Within DFT (PBEsol), MgMn2F6 (#148) is found to have a formation energy of -2.6 eV atom⁻¹.

Mg substituting for Au in AuCu2SbS4 (I-42m) (1 in 4) was studied in MS-PBEl (remark: doubtful: it includes the strain energy of another functional's geometry), where its substitution energy equals -3.0 eV.

Within sX-LDA, In2AsBi (110) (#122) (film thickness 9.2 Å) is found to have a calculated energy gap of 0.7 eV.

Au substituting for Zn in La2Pt3Zn2 (P21/m) (1 in 8) was studied in optPBE-vdW (remark: doubtful: it includes the strain energy of another functional's geometry), where its substitution energy equals 0.2 eV.

Within hybrid DFT (HSE06), Cr2Ag2SbS6 (#12) is found to have a calculated energy gap of 0.7 eV.

The Si_Ge defect in Mn2CoGe (#216) (substituted fraction x = 1/8) was studied in DFT (r2SCAN) (remark: doubtful: the run may have ended in a false, metastable or unconverged electronic or spin state), where its unit cell dimension a equals 5.935 Å, its average nearest-neighbor distance at the 8-coordinate dopant site equals 2.534 Å and its relative change in volume per atom equals -0.717 %.

Heusler TiCo2Al was studied in rSCAN, where its net magnetic moment μ equals 0.2 Bohr magnetons per atom. When it is measured, the saturation moment per atom is 0.185 μB (L2_1 Heusler).

indium bismuthide (11-20) (#187) (film thickness 5.1 Å) was studied in r²SCAN+SOC, where its work function equals 3.7 eV.

Within hybrid DFT (HSE06), Si4GeSn3 (#25) is found to have a density of states within about 0.4 eV of the Fermi energy of 0.020 states/eV per atom.

Within BEEF-vdW, Zn substituting for Sn in Y5Sn3 (P63/mcm) (1 in 12) is found to have a density of states within about 0.4 eV of the Fermi energy of 0.765 states/eV per atom.

Within r²SCAN+SOC, Hf6AlAs2 (10-10) (#189) (film thickness 12.5 Å) (remark: doubtful: it includes the strain energy of another functional's geometry) is found to have a γ_surf of 1.8 J m-2.

The V_I^{0} defect (site 1 of 3) in Na4LiI5 (#166) (calculated in a cell of 30 atoms) was studied in DFT (r2SCAN), where its total magnetic moment per cell equals 1 μB and its highest spin magnetic moment among all atomic sites equals 0.031 μB.

The Ru_Sc defect in AlB2-type scandium diboride (substituted fraction x = 1/8) was studied in DFT (r2SCAN), where its unit cell dimension a equals 3.105 Å, its c-axis length equals 3.488 Å, its average nearest-neighbor distance at the 12-coordinate dopant site equals 2.477 Å and its relative change in volume per atom equals -3.400 %.

Within HSE12s, the (11-20) surface of V2Ru (P-3m1) (10.3 Å film) is found to have a work function of 4.5 eV.

Ni2SeTe2 (#2) was studied in r²SCAN+rVV10 (remark: doubtful: it includes the strain energy of another functional's geometry), where its formation energy equals -0.2 eV atom⁻¹.

Within DFT (r2SCAN), Sn substituting for In (site 3 of 3) in InAlPSb (Pmm2) (1 in 6) is found to have a unit cell dimension a of 4.304 Å, a unit-cell edge length b of 4.261 Å and a relative change in volume per atom of 0.805 %.

Within hybrid DFT (HSE06), the V_Sb^{0} defect (next to 4 Ga) in InGa4AlSb6 (#3) (calculated in a cell of 24 atoms) (remark: doubtful) is found to have a calculated widest gap in the density of states around E_F of 0.460 eV, a total magnetic moment per cell of 0.250 μB and a highest spin magnetic moment among all atomic sites of 0.023 μB.

The Cu_Pd defect (site 4 of 4) in YPd9In2 (#123) (substituted fraction x = 1/18) was studied in SOGGA, where its density of states within about 0.4 eV of the Fermi energy equals 0.638 states/eV per atom.

Within PET-OMat-S (machine-learned potential), the C_B defect (site 4 of 4) in beta-B3Si (substituted fraction x = 1/24) is found to have a substitution energy of 1.0 eV.

yttrium fluoroselenide (11-20) (#194) (film thickness 3.9 Å) was studied in r²SCAN+SOC, where its γ_surf equals 0.4 J m-2.

Within DFT (PBEsol), the V_Cu^{0} defect in CsCu4S3 (#123) (calculated in a cell of 32 atoms) is found to have a density of states within about 0.4 eV of the Fermi energy of 0.548 states/eV per atom.

The Ge_i^{0} defect in Ba2Ag4SnGe3 (#115) (30 atoms per supercell, pure elements as reference) was studied in DFT (r2SCAN) (remark: doubtful), where its ΔE_f equals 1.3 eV.

AgHg2AlS4 (#40) was studied in DFT (r2SCAN), where its m_h* (harmonic average over directions) equals 0.351 m0.

Hf substituting for Zr (6-fold site) in Zr3AlN2 (P63/mmc) (1 in 24) was studied in DFT (r2SCAN), where its unit cell dimension a equals 3.225 Å, its c-axis length equals 19.81 Å, its average nearest-neighbor distance at the 6-coordinate dopant site equals 2.245 Å and its relative change in volume per atom equals -0.157 %.

The Ga_Au defect (site 1 of 2) in YAu3 (#59) (substituted fraction x = 1/24) was studied in vdW-DF2, where its density of states within about 0.4 eV of the Fermi energy equals 0.364 states/eV per atom.

Mg2SeTe (11-20) (#156) (film thickness 6.6 Å) was studied in hybrid DFT (HSE06), where its γ_surf equals 0.4 J m-2.

RuCo3Cu4Au (Imm2) was studied in DFT (r2SCAN), where its theoretical density equals 10.82 g/cm³, its mean nearest-neighbour distance equals 2.508 Å, its unit cell dimension a equals 3.717 Å, its unit-cell edge length b equals 7.701 Å, its c-axis length equals 7.813 Å and its avg. distance from Au to its 12 NNs equals 2.637 Å.

Within hybrid DFT (HSE06), titania (#194) is found to have a calculated energy gap of 5.0 eV. Measurements on TiO2 (phase not stated) find a band gap of 3.0 eV (298 K).

Within DFT (PBEsol), the (11-20) surface of GaAlAs2 (P-3m1) (9.4 Å film) (remark: doubtful: the cell's symmetry or starting geometry may have kept it from a lower structure) is found to have a density of states within about 0.2 eV of the Fermi energy of 0.392 states/eV per atom.

Within DFT (r2SCAN), tetragonal barium peroxide (100) (#139) (film thickness 9.4 Å) is found to have an IP of 3.4 eV.

Within HSE06+D3, a free-standing 2D crystal of YBiO2I2 (#99) (thickness of 2 layers) is found to have a cleavage energy E_cl of 0.2 J m-2.

CsCNSe (010) (#62) (film thickness 12.7 Å) was studied in DFT (r2SCAN), where its IP equals 5.3 eV.